Calculated properties

oxidation of SiH2(SiH3)-H at its Si-H bond by H2O2 with added HCl in aqueous solution (cluster model of Si), 3 additional explicit water molecules, 1 M preassociated etchant, single-step oxidation by PBE0-D3(BJ)/SMD//B3LYP-D4 (remark: this method missed its lab check) -> complexation free energy at 25 °C (reactant complex minus separated reactants) 29.7 kJ mol⁻¹, GTS − G_reactants (separated reactants) for forming Si-O and H-O, breaking Si-H and O-O and transferring H, at 25 °C 121.4 kJ mol⁻¹, ΔGPC relative to isolated reactants (T = 25 °C) -401.5 kJ mol⁻¹
aqueous cleavage of the Ge-Ge bond of Ge(OH)-Ge at a corner of a ten-atom cage cut from germanium and capped with H, as on a (111) face (a cluster model of germanium) by water, in neat water with 3 additional explicit waters, associative route by LC-ωPBE-D3(BJ)/SMD//B3LYP-D4 (remark: this method missed its lab check) -> complexation free energy at 25 °C (reactant complex minus separated reactants) 8.6 kJ mol⁻¹, ΔG of the first intermediate (adduct) vs. separated reactants at 25 °C 143.1 kJ mol⁻¹, Gibbs free energy change at 25 °C from the separated reactants to the second intermediate, with the bond broken and a new group bonded to the central atom 158.7 kJ mol⁻¹, Gibbs free energy of intermediate 3 (bond cleaved, new group on the central atom) relative to the separated reactants at 25 °C 155.6 kJ mol⁻¹, ΔGPC relative to isolated reactants (T = 25 °C) 23.7 kJ mol⁻¹
the aqueous cleavage of the Si-Si bond of Si(SiH3)3-SiH3 (a cluster model of silicon) by NH2O⁻, 3 further explicit waters, etchant at 1 mol/L, associative path by LC-ωPBE-D3(BJ)/SMD//B3LYP-D4 (remark: this method missed its lab check) -> complexation free energy at 25 °C (reactant complex minus separated reactants) 30.1 kJ mol⁻¹, Gibbs free energy of the first transition state (Si-O bond formation) relative to the separated reactants at 25 °C 41.6 kJ mol⁻¹, ΔG of the first intermediate (adduct) vs. separated reactants at 25 °C 29.7 kJ mol⁻¹, G(TS2) − G(separated reactants) for the Si–Si bond-breaking step at 25 °C 101.1 kJ mol⁻¹, Gibbs free energy change at 25 °C from the separated reactants to the second intermediate, with the bond broken and a new group bonded to the central atom 78.1 kJ mol⁻¹, G(TS3, H transfer) − G(isolated reactants) at 25 °C 107.2 kJ mol⁻¹
oxidation of the Si-Si linkage in Si(SiH3)F2-SiH3 (a molecular model of silicon) in aqueous media with H2O2 as the oxidant, 1 M etchant, +2 explicit H2O, multi-step oxidation by ωB97M-V/SMD//B3LYP-D4 (remark: this method missed its lab check) -> complexation free energy at 25 °C (reactant complex minus separated reactants) 17.5 kJ mol⁻¹, ΔG(INT) vs. separated reactants (adduct, 25 °C) 43.1 kJ mol⁻¹, G_rel of TS2 (Si–O formation, Si–Si and O–O scission, 2 × H transfer, 25 °C, zero at isolated reactants) 69.5 kJ mol⁻¹, ΔGPC relative to isolated reactants (T = 25 °C) -530.6 kJ mol⁻¹
aqueous oxidation of the Si-Si bond of SiH2-SiH2 in the ring SiH2(SiH2)5 (a cluster model of amorphous silicon) by H2O2, 1 M etchant, +3 explicit H2O, multi-step oxidation by ωB97M-V/C-PCM//B3LYP-D4 (remark: this method missed its lab check) -> complexation free energy at 25 °C (reactant complex minus separated reactants) 37.8 kJ mol⁻¹, ΔG(INT) vs. separated reactants (adduct, 25 °C) 116.8 kJ mol⁻¹, ΔG(25 °C) for separated reactants → TS2 (Si–Si and O–O cleavage with Si–O formation and H transfer) 140.1 kJ mol⁻¹, ΔGPC relative to isolated reactants (T = 25 °C) -452.5 kJ mol⁻¹
oxidation of Si(SiH3)(OH)2-H at its Si-H bond by H2O2 with added HF in aqueous solution (cluster model of Si), 3 more explicit waters, c(etchant) = 1 mol/L, etchant preassembled, oxidation in multiple steps by DLPNO-CCSD(T)/CBS//B3LYP-D4 plus ωB97M-V/SMD solvation (remark: this method missed its lab check) -> complexation free energy at 25 °C (reactant complex minus separated reactants) 21.5 kJ mol⁻¹, ΔG_TS1 vs. isolated reactants (Si–O bond making plus 2 H transfers, T = 25 °C) 78.3 kJ mol⁻¹, ΔG(INT) vs. separated reactants (adduct, 25 °C) 72.5 kJ mol⁻¹, relative Gibbs free energy of transition state 2 vs. separated reactants, H–O bond forming, Si–H and O–O bonds breaking and 2 H transfers, at 25 °C 109.2 kJ mol⁻¹, ΔGPC relative to isolated reactants (T = 25 °C) -474.9 kJ mol⁻¹
Zr(OH)3–OZr(OH)3 + H3O⁺(aq) (Zr–O acid hydrolysis, ZrO2 cluster model), no extra explicit waters, [etchant] = 1 mol/L, by hydrolysis by PBE0-D3(BJ)/SMD//B3LYP-D4 (remark: this method missed its lab check; includes the metal's uptake of water; the metal may hold too few waters; with so few waters the separated reactants lie too high, so the etchant seems too reactive; forms with a further bridge, which can be much lower, were left out) -> complexation free energy at 25 °C (reactant complex minus separated reactants) -89.6 kJ mol⁻¹, activation free energy ΔG‡ for breaking the Zr-O bond at 25 °C (referenced to infinitely separated reactants) -34.0 kJ mol⁻¹, ΔGPC relative to isolated reactants (T = 25 °C) -39.8 kJ mol⁻¹
OH⁻-induced rupture of the Si-O linkage in the Si(OSiH3)2(OH)-OH cluster (a model of SiO2) in aqueous solution, 3 additional explicit H₂O, etchant at 1 mol L⁻¹, associative reaction path by ωB97M-V/SMD//B3LYP-D4 (remark: this method missed its lab check) -> complexation free energy at 25 °C (reactant complex minus separated reactants) -14.3 kJ mol⁻¹, Gibbs free energy difference ΔG at 25 °C of transition state 1 (Si-O formation accompanied by H transfer) with respect to the sum of the isolated reactants 41.7 kJ mol⁻¹, ΔG(INT) vs. separated reactants (adduct, 25 °C) 6.1 kJ mol⁻¹, ΔG_TS2 (Si-O breaking + H transfer, T = 25 °C, relative to the free reactants) 39.4 kJ mol⁻¹, ΔGPC relative to isolated reactants (T = 25 °C) -11.5 kJ mol⁻¹
aqueous cleavage of the Si-O bond of Si(CH3)2-O in the ring Si(CH3)2O(SiH2O) (a cluster model of a low-k organosilicate) by OH⁻, direct mechanism with no adduct intermediate, 3 additional explicit waters, etchant concentration 1 mol/L by r²SCAN-D4/SMD//B3LYP-D4 (remark: this method missed its lab check) -> complexation free energy at 25 °C (reactant complex minus separated reactants) 32.4 kJ mol⁻¹, free energy of the activated complex relative to the isolated reactants, new Si-O bond forming as an old Si-O bond breaks with H transfer, 25 °C 35.6 kJ mol⁻¹, ΔGPC relative to isolated reactants (T = 25 °C) -106.2 kJ mol⁻¹
the aqueous cleavage of the Si-N bond of SiF3-N(SiH3)2 (a cluster model of silicon nitride) by HF, 2 further explicit waters, etchant at 1 mol/L, associative path by ωB97M-V/SMD//B3LYP-D4 (remark: this method missed its lab check) -> complexation free energy at 25 °C (reactant complex minus separated reactants) 27.6 kJ mol⁻¹, Gibbs free energy difference ΔG at 25 °C of transition state 1 (Si-F formation accompanied by H transfer) with respect to the sum of the isolated reactants 32.2 kJ mol⁻¹, ΔG of the first intermediate (adduct) vs. separated reactants at 25 °C 10.2 kJ mol⁻¹, G(TS2, 2 H transfers) − G(separated reactants) at 25 °C 27.9 kJ mol⁻¹, Gibbs free energy of the second intermediate (adduct) relative to the separated reactants at 25 °C 0.5 kJ mol⁻¹, Gibbs free energy of TS3 (Si-O bond formation) relative to the separated reactants at 25 °C 11.5 kJ mol⁻¹
H2O attack on the Si–Si bond of the silicon model cluster SiH3–SiH3 in aqueous solution, in neat water with 6 additional explicit waters, associative route by ωB97M-V/C-PCM//B3LYP-D4 (remark: this method missed its lab check) -> complexation free energy at 25 °C (reactant complex minus separated reactants) 29.7 kJ mol⁻¹, ΔG_TS1 vs. isolated reactants (Si–O bond making plus 2 H transfers, T = 25 °C) 117.6 kJ mol⁻¹, ΔG of the first intermediate (adduct) vs. separated reactants at 25 °C 111.0 kJ mol⁻¹, G(TS2) − G(separated reactants) for the Si–Si bond-breaking step at 25 °C 128.2 kJ mol⁻¹, Gibbs free energy change at 25 °C from the separated reactants to the second intermediate, with the bond broken and a new group bonded to the central atom 109.6 kJ mol⁻¹, G(TS3, H transfer) − G(isolated reactants) at 25 °C 109.2 kJ mol⁻¹
oxidation of the Si-Si bond of SiH2F-SiH3 (Si cluster model) by peracetic acid(aq) with HF(aq), 3 more explicit waters, c(etchant) = 1 mol/L, etchant preassembled, oxidation in multiple steps by ωB97M-V/C-PCM//B3LYP-D4 (remark: this method missed its lab check) -> complexation free energy at 25 °C (reactant complex minus separated reactants) 24.7 kJ mol⁻¹, ΔG(INT) vs. separated reactants (adduct, 25 °C) 52.2 kJ mol⁻¹, G_rel of TS2 (Si–O formation, Si–Si and O–O scission, 3 × H transfer, 25 °C, zero at isolated reactants) 88.1 kJ mol⁻¹, ΔGPC relative to isolated reactants (T = 25 °C) -507.8 kJ mol⁻¹
the aqueous cleavage of the Hf-O bond of Hf(OH)3-OHf(OH)3 (a cluster model of HfO2) by HF, 6 further explicit waters, etchant at 1 mol/L, a path on which the metal first binds the new group by r²SCAN-D4/SMD//B3LYP-D4 (remark: this method missed its lab check; includes the metal's uptake of water; the metal may hold too few waters; forms with a further bridge, which can be much lower, were left out) -> complexation free energy at 25 °C (reactant complex minus separated reactants) -124.6 kJ mol⁻¹, Gibbs free energy of the first transition state (Hf-F bond formation) relative to the separated reactants at 25 °C -97.7 kJ mol⁻¹, Gibbs free energy change from the separated reactants to the bond-intact intermediate bearing a new non-water ligand on the metal center at 25 °C -159.6 kJ mol⁻¹, Gibbs free energy of TS2 (Hf–O bond cleavage) relative to the separated reactants at 25 °C -107.5 kJ mol⁻¹, ΔGPC relative to isolated reactants (T = 25 °C) -145.5 kJ mol⁻¹
the aqueous cleavage of the In-N bond of InCl2(H2O)-NHIn(OH)2(H2O) (a cluster model of InN) by HF2⁻, 3 further explicit waters, etchant at 1 mol/L, a path on which the metal first binds the new group by PBE0-D3(BJ)/SMD//B3LYP-D4 (remark: this method missed its lab check; includes the metal's uptake of water; the metal may hold too few waters; forms with a further bridge, which can be much lower, were left out) -> complexation free energy at 25 °C (reactant complex minus separated reactants) -23.6 kJ mol⁻¹, Gibbs free energy of the first transition state (In-F bond formation) relative to the separated reactants at 25 °C -6.5 kJ mol⁻¹, Gibbs free energy change from the separated reactants to the bond-intact intermediate bearing a new non-water ligand on the metal center at 25 °C -36.8 kJ mol⁻¹, ΔG_TS2 (In-N breaking + H transfer, T = 25 °C, relative to the free reactants) 17.0 kJ mol⁻¹, ΔGPC relative to isolated reactants (T = 25 °C) -53.7 kJ mol⁻¹
the aqueous cleavage of the Si-C bond of SiF3-CH2F (a cluster model of a low-k film, as made or after a plasma) by acid hydrolysis with H3O⁺, 3 further explicit waters, etchant at 1 mol/L, associative path by ωB97M-V/C-PCM//B3LYP-D4 (remark: this method missed its lab check; probably too high, as the hydronium must stay beside the bond) -> complexation free energy at 25 °C (reactant complex minus separated reactants) 40.0 kJ mol⁻¹, ΔG of the first intermediate (adduct) vs. separated reactants at 25 °C 60.9 kJ mol⁻¹, G(TS2, 2 H transfers) − G(separated reactants) at 25 °C 75.8 kJ mol⁻¹, Gibbs free energy of the second intermediate (adduct) relative to the separated reactants at 25 °C 72.0 kJ mol⁻¹, Gibbs energy of the third transition state relative to the separated reactants (Si-O forms, Si-C breaks and H transfer, 25 °C) 187.0 kJ/mol, ΔGPC relative to isolated reactants (T = 25 °C) -59.5 kJ mol⁻¹
aqueous cleavage of the Si-Si bond of SiH(OSiH3)(SiH3)-SiH3 (a cluster model of silicon's native oxide) by water (helped by NH3), 3 additional explicit H₂O, etchant at 1 mol L⁻¹, associative reaction path by PBE0-D3(BJ)/SMD//B3LYP-D4 (remark: this method missed its lab check) -> complexation free energy at 25 °C (reactant complex minus separated reactants) 31.0 kJ mol⁻¹, Gibbs free energy difference ΔG at 25 °C of transition state 1 (Si-O formation accompanied by H transfer) with respect to the sum of the isolated reactants 40.3 kJ mol⁻¹, ΔG of the first intermediate (adduct) vs. separated reactants at 25 °C 40.3 kJ mol⁻¹, G(TS2) − G(separated reactants) for the Si–Si bond-breaking step at 25 °C 53.7 kJ mol⁻¹, Gibbs free energy change at 25 °C from the separated reactants to the second intermediate, with the bond broken and a new group bonded to the central atom 42.3 kJ mol⁻¹, G(TS3, H transfer) − G(isolated reactants) at 25 °C 41.6 kJ mol⁻¹
NH4⁺-assisted cleavage by F⁻ of the Si–O bond in a Si(OSiH3)(OH)F-OSiH3 cluster representing SiO2 in water, microsolvated by 3 additional H2O, c(preassociated etchant) = 1 mol/L, associative path by LC-ωPBE-D3(BJ)/SMD//B3LYP-D4 (remark: this method missed its lab check) -> complexation free energy at 25 °C (reactant complex minus separated reactants) 16.9 kJ mol⁻¹, ΔG of the first intermediate (adduct) vs. separated reactants at 25 °C 7.7 kJ mol⁻¹, Gibbs free energy of the second intermediate (adduct) relative to the separated reactants at 25 °C 70.5 kJ mol⁻¹, Gibbs energy ΔG of the Si–O bond-breaking transition state TS3 at 25 °C referenced to infinitely separated reactants 74.2 kJ mol⁻¹, ΔGPC relative to isolated reactants (T = 25 °C) 15.4 kJ mol⁻¹
Si-O bond-breaking step in wet etching of low-k SiCOH (modeled by the Si(CH3)(OH)2-OSiH3 cluster) by aqueous OH⁻, 6 additional explicit H₂O, etchant at 1 mol L⁻¹, associative reaction path by ωB97M-V/C-PCM//B3LYP-D4 (remark: this method missed its lab check) -> complexation free energy at 25 °C (reactant complex minus separated reactants) -16.1 kJ mol⁻¹, Gibbs free energy of the first transition state (Si-O bond formation) relative to the separated reactants at 25 °C 41.4 kJ mol⁻¹, ΔG(INT) vs. separated reactants (adduct, 25 °C) 23.2 kJ mol⁻¹, Gibbs free energy of TS2 (Si–O bond cleavage) relative to the separated reactants at 25 °C 39.6 kJ mol⁻¹, ΔGPC relative to isolated reactants (T = 25 °C) -16.6 kJ mol⁻¹
Si–C bond cleavage in the low-k organosilicate cluster model Si(OSiH3)2(OH)–CH3 by F⁻ with NH4⁺ in aqueous solution, reactants plus 3 explicit H2O, preformed etchant complex conc. 1 M, direct non-adduct route by ωB97M-V/C-PCM//B3LYP-D4 (remark: this method missed its lab check) -> complexation free energy at 25 °C (reactant complex minus separated reactants) 20.4 kJ mol⁻¹, free energy of the activated complex relative to the isolated reactants, Si-F bond forming as the Si-C bond breaks with H transfer, 25 °C 181.5 kJ mol⁻¹, ΔGPC relative to isolated reactants (T = 25 °C) -61.5 kJ mol⁻¹
NH4⁺-assisted cleavage by F⁻ of the Ge–Si bond in a GeH(SiH3)2-SiH3 cluster representing SiGe in water, reactants plus 3 explicit H2O, preformed etchant complex conc. 1 M, direct non-adduct route by PBE0-D3(BJ)/SMD//B3LYP-D4 (remark: this method missed its lab check) -> complexation free energy at 25 °C (reactant complex minus separated reactants) 25.2 kJ mol⁻¹, Gibbs energy of the first transition state relative to the separated reactants (Ge-F forms, Ge-O forms and Ge-Si breaks, 25 °C) 182.7 kJ/mol, Gibbs free energy change from the separated reactants to the bond-cleaved intermediate bearing a new group on the central atom at 25 °C 182.5 kJ mol⁻¹, ΔG‡(TS2, H transfer) measured from the separated reactants at 25 °C 178.2 kJ mol⁻¹, ΔGPC relative to isolated reactants (T = 25 °C) 73.3 kJ mol⁻¹
Si-O bond-breaking step in wet etching of low-k SiCOH (modeled by the Si(CH3)(OH)2-OSi(OH)3 cluster) by aqueous H2PO4⁻, 3 additional explicit H₂O, etchant at 1 mol L⁻¹, associative reaction path by r²SCAN-D4/SMD//B3LYP-D4 (remark: this method missed its lab check) -> complexation free energy at 25 °C (reactant complex minus separated reactants) -24.0 kJ mol⁻¹, Gibbs free energy of the first transition state (Si-O bond formation) relative to the separated reactants at 25 °C 44.7 kJ mol⁻¹, ΔG(INT) vs. separated reactants (adduct, 25 °C) 42.2 kJ mol⁻¹, ΔG_TS2 (Si-O breaking + H transfer, T = 25 °C, relative to the free reactants) 59.8 kJ mol⁻¹, ΔGPC relative to isolated reactants (T = 25 °C) -12.1 kJ mol⁻¹
attack of H3PO4 on Si(OH)3-OTi(OH)3 (a cluster representing titanium silicate) that breaks the Si–O bond in water, 3 additional explicit H₂O, etchant at 1 mol L⁻¹, associative reaction path by r²SCAN-D4/SMD//B3LYP-D4 (remark: this method missed its lab check; includes the metal's uptake of water; the metal may hold too few waters; forms with a further bridge, which can be much lower, were left out) -> complexation free energy at 25 °C (reactant complex minus separated reactants) -26.9 kJ mol⁻¹, Gibbs free energy of the first transition state (Si-O bond formation) relative to the separated reactants at 25 °C 18.4 kJ mol⁻¹, ΔG(INT) vs. separated reactants (adduct, 25 °C) 12.7 kJ mol⁻¹, Gibbs free energy of TS2 (Si–O bond cleavage) relative to the separated reactants at 25 °C 37.9 kJ mol⁻¹, ΔGPC relative to isolated reactants (T = 25 °C) -0.5 kJ mol⁻¹
wet-etch step in which HF and H3O⁺ in water jointly break the Nb-O bond of the Nb2O5 cluster model NbO(OH)2-ONbO(OH)2, 1 M pre-complexed etchant, +3 explicit H2O, new metal-ligand bond forms first by LC-ωPBE-D3(BJ)/SMD//B3LYP-D4 (remark: this method missed its lab check; a structure keeps a stray imaginary mode; includes the metal's uptake of water; the metal may hold too few waters; forms with a further bridge, which can be much lower, were left out) -> complexation free energy at 25 °C (reactant complex minus separated reactants) -45.3 kJ mol⁻¹
the aqueous cleavage of the Si-N bond of Si(OSiH3)3-NHSiH3 (a cluster model of silicon oxynitride) by H3PO4 with H3O⁺, 3 further explicit waters, etchant at 1 mol/L, its parts already together, associative path by LC-ωPBE-D3(BJ)/SMD//B3LYP-D4 (remark: this method missed its lab check) -> complexation free energy at 25 °C (reactant complex minus separated reactants) 27.8 kJ mol⁻¹, Gibbs free energy of the first transition state (Si-O bond formation) relative to the separated reactants at 25 °C 34.8 kJ mol⁻¹, ΔG(INT) vs. separated reactants (adduct, 25 °C) 2.7 kJ mol⁻¹, Gibbs free energy of TS2 (Si–N bond cleavage) relative to the separated reactants at 25 °C 19.5 kJ mol⁻¹, ΔGPC relative to isolated reactants (T = 25 °C) -41.8 kJ mol⁻¹